{"formula": "trigonal Co2 Si3", "sg": "P-3m1", "xc": "DFT (PBEsol)", "formation energy from the elements [eV/atom]": -0.59}
{"formula": "tetragonal Ti2 W1", "sg": "I4/mmm", "xc": "PET-OMAD-S (machine-learned potential)", "V/N [Å³ per atom]": 16.0}
{"formula": "cubic Ag1 Cu4 Ti1", "sg": "F-43m", "xc": "r2SCAN+rVV10", "formation energy from the elements [eV/atom]": -0.04}
{"formula": "Sn4SSeTe2", "sg": "R-3m", "case": "at 1.5 GPa", "xc": "AM05", "theoretical band gap Eg [eV]": 0.00}
{"formula": "monoclinic Br2 Cl4 Cs2 Hf1", "sg": "C2/m", "case": "+1% isotropic strain within the (100) plane", "xc": "r2SCAN meta-GGA", "V/N [Å³ per atom]": 33.6}
{"formula": "orthorhombic C5 Pb1 Si4", "sg": "Imm2", "xc": "r2SCAN meta-GGA", "remark": "without LO-TO splitting", "highest optical phonon frequency at Γ [1/cm]": 877}
{"formula": "trigonal O6 P1 Sb1 Sr1", "sg": "P312", "xc": "AM05", "V/N [Å³ per atom]": 12.8}
{"formula": "tetragonal S1 Sr2 Te1", "sg": "P4/mmm", "xc": "DFT (PBEsol)", "lowest Γ-point phonon frequency excluding acoustic modes (imaginary reported as negative) [1/cm]": 52.88}
{"formula": "rhombohedral Hg1 In4 P4 Se1", "sg": "R3m", "xc": "DFT (PBEsol)", "formation energy from the elements [eV/atom]": -0.21}
{"formula": "orthorhombic Bi1 Nb1 O4", "sg": "Cmc21", "case": "-1% isotropic strain within the (001) plane", "xc": "DFT (PBEsol)", "ε(0)": 102.3, "experimental value": "unstrained Bi1 Nb1 O4 (Pnna): static permittivity 41.5 (ceramic, microwave, with 0.4 wt% B2O3 sintering aid, sintered 960 C)"}
{"formula": "trigonal Cd1 Te3 Zn2", "sg": "P31m", "xc": "PET-OMat-S (machine-learned potential)", "elastic constant C44 [GPa]": 15.63, "ν_VRH": 0.299, "vL (polycrystal) [km s⁻¹]": 3.408, "vt (polycrystal) [km s⁻¹]": 1.826, "ΘD (elastic) [K]": 191.8}
{"formula": "orthorhombic Al1 As1 Ga2 P4", "sg": "Amm2", "xc": "DFT (PBEsol)", "lowest Γ-point phonon frequency excluding acoustic modes (imaginary reported as negative) [1/cm]": 53.08}
{"formula": "monoclinic Pb1 S2 Se2 Si1", "sg": "C2", "xc": "DFT (PBEsol)", "Hill shear modulus [GPa]": 8.63, "Young's modulus (Voigt–Reuss–Hill average) [GPa]": 21.65, "ν_VRH": 0.255, "vL (polycrystal) [km s⁻¹]": 2.365, "vt (polycrystal) [km s⁻¹]": 1.356}
{"formula": "monoclinic Cs1 In1 O4 Rb1 Y1", "sg": "P2/m", "xc": "DFT (PBEsol)", "electron band mass [m_0]": 0.31}
{"formula": "chalcopyrite MgSiAs2", "sg": "I-42d", "xc": "r2SCAN meta-GGA", "formation energy from the elements [eV/atom]": -0.43}
{"formula": "monoclinic Co10 Nb1 Ta1", "sg": "C2/m", "xc": "r2SCAN meta-GGA", "mean interatomic distance between tantalum and its 12 nearest neighbouring atoms [angstrom]": 2.591, "mean interatomic distance between niobium and its 12 nearest neighbouring atoms [angstrom]": 2.593}
{"formula": "orthorhombic Pt3 Zn1", "sg": "Fmmm", "xc": "r2SCAN meta-GGA", "unit cell dimension a [angstrom]": 5.562, "unit-cell parameter b [angstrom]": 5.573, "c-axis length [angstrom]": 7.678, "density ρ [g/cm3]": 18.16, "nearest-neighbor distance averaged over all atoms [angstrom]": 2.749, "mean interatomic distance between zinc and its 12 nearest neighbouring atoms [angstrom]": 2.761}
{"formula": "cubic Ir1 Sb1 Ti6", "sg": "Pm-3", "xc": "DFT (PBEsol)", "density of states N(E) averaged over approximately EF ± 0.4 eV [states/eV per atom]": 1.242, "Hill shear modulus [GPa]": 47.64, "Young's modulus (Voigt–Reuss–Hill average) [GPa]": 129.4, "maximum phonon frequency at Γ (simulation cell) [1/cm]": 318.2, "Ti3Ir–Ti3Sb mixing energy (Pm-3n endmembers as reference) [meV per atom]": 3.176, "ν_VRH": 0.358}
{"formula": "tetragonal Fe6 Ge1 Zn1", "sg": "P4/mmm", "case": "+0.8% isotropic strain within the (001) plane", "xc": "SevenNet-0 (machine-learned potential)", "remark": "without LO-TO splitting", "highest optical phonon frequency at Γ [1/cm]": 226}
{"formula": "tetragonal Cu1 Rh1", "sg": "P4mm", "case": "in the unit cell of PtCu", "xc": "HSE12", "theoretical band gap Eg [eV]": 0.00}
{"formula": "monoclinic Cu1 Ga1 O4 Sn2", "sg": "C2/m", "case": "+3% strain along the [001] axis, no transverse cell relaxation", "xc": "optB88-vdW", "total energy per atom referenced to zero strain [meV per atom]": 7.664, "σ (uniaxial, tension positive) [GPa]": 5.272}
{"formula": "Sr2TlInCl6", "sg": "R3", "xc": "vdW-DF-cx", "harmonic average of the effective mass of holes over crystal directions [m_0]": 4.870}
{"formula": "rhombohedral Cu2 In1 Sb1", "sg": "R-3m", "xc": "DFT (PBEsol)", "V/N [Å³ per atom]": 18.7}
{"formula": "orthorhombic Be1 Cd2 O3", "sg": "Imm2", "case": "-2.4% isotropic strain within the (001) plane", "xc": "MACE-MPA-0+D3(BJ) (machine-learned potential)", "remark": "without LO-TO splitting", "highest optical phonon frequency at Γ [1/cm]": 740}
{"formula": "tetragonal Cu1 Ni3", "sg": "P4/mmm", "xc": "r2SCAN meta-GGA", "V/N [Å³ per atom]": 10.7}
{"formula": "trigonal B2 C8 Hg1 N8", "sg": "P-3m1", "xc": "r2SCAN+D3(BJ)-ATM", "V/N [Å³ per atom]": 16.5}
{"formula": "hexagonal Ag1 Ba2 Cu1 P2", "sg": "P-6m2", "xc": "PET-OMat-S (machine-learned potential)", "lowest Γ-point phonon frequency excluding acoustic modes (imaginary reported as negative) [1/cm]": 67.46}
{"formula": "rhombohedral Al1 B1 N2", "sg": "R3m", "case": "[1-100], [0001] shear strain component = +2.25%", "xc": "DFT (PBEsol)", "total energy per atom referenced to zero strain [meV per atom]": 1.544, "shearing stress [GPa]": 2.734}
{"formula": "orthorhombic S1 Te1 Zn2", "sg": "Pmc21", "xc": "r2SCAN+rVV10", "theoretical band gap Eg [eV]": 1.61, "experimental value": "ZnS0.5Te0.5 (alloy): band gap 2.36 eV"}
{"formula": "tetragonal C2 N2 Ta1 Ti3", "sg": "P4/mmm", "xc": "r2SCAN meta-GGA", "theoretical band gap Eg [eV]": 0.00}
{"formula": "tetragonal Ag4 La3 Lu1 O4", "sg": "I4mm", "xc": "MACE-MPA-0 (machine-learned potential)", "V/N [Å³ per atom]": 20.4}
{"formula": "monoclinic Cs1 H2 N1", "sg": "Cm", "xc": "DFT (PBEsol)", "V/N [Å³ per atom]": 18.2}